Computed values

* [Sn(C2O4)(H2O)2] in water, distorted seesaw, singlet, ligand bound by 2 carboxyl O; ligand, in any protonation state: oxalate: ωB97M-V/SMD//B3LYP-D4 with no outer waters HOMO energy -10.072 eV, LUMO energy (may be a diffuse state) 0.564 eV, continuum solvation energy -191.6 kJ/mol, dipole moment 15.83 D
* gas-phase reaction CH3CH2CCH → CH3CHCCH + H: a collision-limit estimate on ωB97M(2)//PBE0-D3(BJ) with Lindemann falloff (remark: not checked against measurements) log10 of an upper bound on the rate constant in s⁻¹ (300 °C, in 100 Pa of N2) -16.8
* Mg2Hg [Pnma], r2SCAN structure, axes b < a < c: PBEsol + Boltzmann transport with a constant mean free path (remark: not checked against measurements) transverse orbital magnetoresistance Δρ/ρ (averaged over three axes, with field times mean free path at 100 T nm) 5.1 %, transverse orbital magnetoresistance Δρ/ρ (averaged over three axes, with field times mean free path at 1000 T nm) 89 %, longitudinal orbital magnetoresistance Δρ/ρ (averaged over three axes, with field times mean free path at 100 T nm) 2.9 %, longitudinal orbital magnetoresistance Δρ/ρ (averaged over three axes, with field times mean free path at 1000 T nm) 41 %
* single sulfur vacancy in a freestanding 2H-WS2 monolayer at a biaxial tensile strain of 4%: rev-vdW-DF2 (remark: not checked against measurements) formation energy when neutral (from α-S) 3.53 eV, formation energy when neutral (W-rich) 2.36 eV, formation energy when neutral (S-rich) 3.53 eV
* InGaZnO4 in the amorphous phase, Zn atom (bonded to 4 O at 1.94 to 1.99 Å), undefected host, quenched structure no. 5: HSE06 on r2SCAN geometries (remark: such values missed their lab check; a learned potential made the glass) quadrupole coupling C_Q of ⁶⁷Zn 24.4 MHz
* CH(ads) on Mo(111): rev-vdW-DF2 (remark: this method missed its lab check) formation energy (against CH4(g) and H2(g)) 0.56 eV
* a-Hf0.5Zr0.5O2/a-SiO2 stack, model's 15 O atoms bonded to two Zr and one Hf in the amorphous Hf0.5Zr0.5O2 in a stack: PBEsol on HSE06 geometries (remark: atoms' shifts narrowly missed their lab check; one small model of the interface) mean initial-state O 1s binding-energy shift (relative to the mean line inside the amorphous Hf0.5Zr0.5O2) 0.07 eV, lowest initial-state O 1s binding-energy shift (relative to the mean line inside the amorphous Hf0.5Zr0.5O2) -0.17 eV, highest initial-state O 1s binding-energy shift (relative to the mean line inside the amorphous Hf0.5Zr0.5O2) 0.28 eV
* Cu2O(100) (native Cu oxide model, 5.6 bridging OH/nm²) vs. a-SiO2 (4.1 OH/nm²), initial uptake of tricarbonyl(trimethylenemethane)ruthenium after the inhibitor butanethiol (100 Pa; a full layer wherever it stays), precursor pressure of 10 Pa: transition-state theory on rev-vdW-DF2//r2SCAN+rVV10 (no better than guessing on published processes) (remark: this method missed its lab check on sticking probabilities; first steps on ideal surfaces, not a film's selectivity; one patch of a glass that a learned potential made; the reference surface relaxed to a lower form; the slab has a lower form; this approach missed its lab check on selectivity; uptake on oxidised Cu may be too low) log10 of the uptake rate on oxidised Cu over that on SiO2 (150 °C) -70.5